Computed values

r2SCAN run on Cu2SnS3 [Cc] finished: αs (opaque sample) = 70 %, light transmittance τv of a 10 nm layer = 60 %, spectral width of the indefinite-permittivity range = 0.00 eV, interband ε2 averaged over 800–2500 nm = 6.7